Formula; Symmetry; Theory; Average volume per atom [Å3/atom]
CsKAgInCl6; F-43m; PET-OMAD-S (machine-learned potential); 28